Q: What does r2SCAN on r2SCAN+rVV10 geometries give for a surface Rh atom (bonded to 9 Rh, and to Cl of the adsorbate; level with the adsorbate-free surface's top heavy atom; one of 3 alike) beside intact adsorbed SiHCl3 on uncovered (111) face of rhodium (coverage = 1.01/nm2) (remark: at best metastable, as a reacted form is lower)?
A: The ground-state q_Bader(Rh) is -0.01 e and the Bader charge on Rh in the core-hole state, including the charge of the hole is -0.12 e.

Task: estimate the HSE06 on r2SCAN geometries result for anatase-phase TiO2 (space group I41/amd) with 3.12% of the O atoms replaced by Cl (1.8×10²¹ cm⁻³) (periodic neutral doping, host r2SCAN lattice, single mirror plane at the site, without spin-orbit coupling) (remark: not checked against measurements).
Answer: Fermi level relative to the conduction band minimum of the undoped host at the same electron concentration with a jellium background 0.540 eV

Q: What does DD-r2SCAN give for a nitrogen-on-boron antisite defect (NB) in BN (F-43m) (net magnetization 0 μB (q = +2), 1 μB (q = +1)) (remark: the carrier changes its orbital on the way; such barriers missed their lab check, and real ones can be far lower)?
A: The hole capture barrier E_b (classical, CCD, initial charge state q = +1) is 0.02 eV.

Q: What does PBEsol ΔSCF on r2SCAN+rVV10 geometries give for a C atom (bonded to 3 H and N; one of 4 alike) of intact adsorbed Hf(NEtMe)4 on O-covered Mo(110) (0.50 ML, threefold sites, 2×1) (coverage = 0.55/nm2) (remark: not checked against measurements; at best metastable, as a reacted form is lower)?
A: The core-level C 1s binding-energy shift (relative to C bonded to 3 H and N in gaseous Hf(NEtMe)4, a mean over 4 such atoms, after adding the adsorbate-free surface's work function) is -0.69 eV.

Task: estimate the DD-PBE0 on HSE06 geometries result for a silicon–tungsten defect pair (SiHf–WHf) in monoclinic HfO2 (P2_1/c) (charge -2, spin 1, about C1 symmetry, nucleus: O with 1 Si at 1.70 Å and 2 Hf at 2.13 to 2.15 Å, 4.6 Å from the atom with the most spin) (remark: may be spin-contaminated).
Answer: a_iso(¹⁷O) 16.4 MHz, ¹⁷O anisotropic hfi parameter (A∥ − a)/2 4.08 MHz, C_Q(¹⁷O) 2.68 MHz and spin-up minus spin-down electron count in the atom's Voronoi cell -0.047 electrons

Q: What does BEEF-vdW on rev-vdW-DF2 geometries give for an ordered monolayer of the alcohol C8H18O (R-OH → RO* + H*, R = octyl, H* on a surface anion) on pristine (0001) surface of hexagonal La2O3 (remark: this kind of calculation missed its lab check; at one density or more, includes a rearrangement of the surface)?
A: The packing density with the lowest energy per molecule among 2.99, 3.74 and 4.99 is 2.99 molecules/nm².

Q: What does TASK give for In_Al point defect close to the interface of amorphous Al2O3 on amorphous In3GaZn2O8 (0.3 Å deep in the a-Al2O3 layer measured from interface 1, bonded to 4 O) (remark: one site in one model; shallow levels aren't counted)?
A: The stable charge state q for any E_F in the a-In3GaZn2O8 gap is 0.00 e.

Q: What does r2SCAN on HSE06 geometries give for a calcium–zinc defect pair (CaAl–ZnAl) in wurtzite AlN (P6_3mc) (charge +1, spin 3/2, about Cs symmetry, nucleus: Al with 4 N at 1.86 to 1.89 Å, 3.97 Å from the atom with the most spin, mean of 2 alike) (remark: a state with opposed spins is lower; the ground state is unsure; the isotropic part lacks core polarization)?
A: The isotropic ²⁷Al HFCC is -8.25 MHz and the ²⁷Al anisotropic hyperfine constant b (A∥ = a + 2b) is 0.23 MHz.

Task: estimate the result of a mean-field microkinetic model on rev-vdW-DF2 (worse than guessing on published processes) for thermal ALD of Ir on Ir(211) from Ir(EtCp)(chd), then H2 (doses: 10 Pa for 2 s then 100 Pa for 10 s, with 5 s purges, chd: 1,3-cyclohexadiene) (remark: this model missed its lab check; every site acts as a step edge in the model; the precursor already loosens a ligand as it lands; the model has no sink for the precursor's carbon, so any that stays limits growth; by-products leave only because the model's crowding weakens their binding; self-limited growth; growth that counts as self-limited may still rise with the dose).
Answer: net Ir loading per cycle at T = 300 °C 0.39 atoms/nm² and net Ir loading per cycle at T = 400 °C 3.9 atoms/nm²

Task: estimate the LAK ΔSCF on r2SCAN geometries result for an In atom (neighbours O at 2.11, 2.14, 2.17, 2.17, 2.20 and 2.35 Å; nearest metal Ga at 3.17 Å) in amorphous In-Ga oxide (In:Ga = 1:5) (defect-free, quenched sample 8) (remark: not checked against measurements; a learned potential made the glass).
Answer: In 3d XPS binding energy shift vs. the mean over In atoms in the defect-free film -0.26 eV

Task: estimate the r²SCAN result for a nickel-for-magnesium substitution (NiMg) in B1 MgO (net magnetization 0 μB (q = +2), 1 μB (q = +1)) (remark: such barriers missed their lab check, and real ones can be far lower).
Answer: hole capture barrier E_b (classical, CCD, initial charge state q = +1) 0.15 eV and activation barrier for capture of a hole at charge +1, Marcus model 0.15 eV

Task: estimate the HSE06 on r2SCAN geometries result for Ge:Mg (Fd-3m, [Mg] = 6.8×10²⁰ cm⁻³, 1.56% of Ge sites) (non-SOC calculation, ordered array of neutral impurities, host at its undoped r2SCAN lattice constants, conduction band edge defined at L) (remark: this method missed its lab check; the band edge that is followed isn't the host's outermost in this method).
Answer: computed energy gap change due to doping, between the band edges of host character -0.185 eV